BeNaN (space group P-6m2, hexagonal)
functional: r²SCAN+rVV10
formation energy from the elements: -0.69 eV per atom